First-principles data

SrLa$_2$As$_2$ (No. 127) | r2SCAN+rVV10 | calculated band gap 0.00 eV